| Crystal | Symmetry | System | Theory | Remark | Energy of substitution [eV] |
|---|---|---|---|---|---|
| Ge4S2SeTe | Pm | I substituting for Te, 1 in 4 | DFT (LDA) | doubtful: it includes the strain energy of another functional's geometry | -0.56 |
| Zn₃S₂Se | P3m1 | selenium-site chlorine (ClSe) (site 1 of 2), on 1 of 8 sublattice sites | PET-OMat-S (machine-learned potential) | - | 0.02 |
| γ-LiAlO₂ | - | aluminum-site gallium (GaAl), on 1 of 8 sublattice sites | DFT-r2SCAN | - | 3.08 |
| Hf3C2N | C2/m | Nb substituting for Hf (site 1 of 2), 1 in 15 | DFT-PBEsol | - | 1.07 |
| Sr₂BN₂Br | R3̄m | bromine-site sulfur (SBr), on 1 of 4 sublattice sites | DFT (LDA) | doubtful: it includes the strain energy of another functional's geometry | 2.31 |
| CdZn5O6 | P3m1 | Cu substituting for Zn (site 1 of 5), 1 in 15 | DFT-r2SCAN | doubtful: it includes the strain energy of another functional's geometry | 2.68 |
| Ti₄NbAl₂C₃ | R3m | carbon-site sulfur (SC) (site 1 of 3), on 1 of 12 sublattice sites | DFT-r2SCAN | doubtful: it includes the strain energy of another functional's geometry | 1.06 |
| CuAlSiSe₄ | C2 | copper-site silver (AgCu), on 1 of 6 sublattice sites | MACE-MPA-0 (machine-learned potential) | - | 0.46 |
| ScTaMo₄ | F4̄3m | scandium-site hafnium (HfSc), on 1 of 4 sublattice sites | DFT-PBE | - | -0.39 |
| MgMnS3 | R-3 | Cr substituting for Mn, 1 in 6 | MACE-MPA-0 (machine-learned potential) | - | -0.10 |
| PbCdSSe | R3m | lead-site indium (InPb), on 1 of 7 sublattice sites | DFT-PBEsol | doubtful | 0.36 |
| AuGaAl | I4̄m2 | gallium-site lithium (LiGa), (001)-oriented, in-plane biaxial strain of +4.5%, 1 of 8 sites doped | DFT (LDA) | doubtful: it includes the strain energy of another functional's geometry | -0.25 |